Formula, Symmetry, Case, Theory, Remark, Result
Co3Al2Si, P4/mmm, (103) surface, r2SCAN meta-GGA, "on (103), O next to Al, H to Co", barrier to splitting adsorbed H2O in r2SCAN 0.44 eV; barrier to splitting gaseous H2O in r2SCAN 0.09 eV; transition-state energy for splitting H2O in r2SCAN 0.093 eV
Li-Ga compound Li5Ga4, P-3m1, (0001) slab, r2SCAN meta-GGA, "on (0001), O next to Li, H to Ga and Li", barrier to splitting adsorbed H2O in r2SCAN 0.36 eV; transition-state energy for splitting H2O in r2SCAN -0.279 eV
HoFe2Ge2 (holmium iron germanide), I4/mmm, (103) slab, r2SCAN meta-GGA, "on (103), nearest to Ge and Ho", barrier to splitting adsorbed H2O in r2SCAN 0.72 eV; energy of H2O's fragments side by side in r2SCAN -0.76 eV; transition-state energy for splitting H2O in r2SCAN -0.141 eV
Nb6RuPd, Pm-3, (100) surface, r2SCAN meta-GGA, "on the Nb2Pd side of (100), next to Nb", barrier to splitting adsorbed H2O in r2SCAN 0.28 eV; energy of H2O's fragments side by side in r2SCAN -2.55 eV; transition-state energy for splitting H2O in r2SCAN -0.681 eV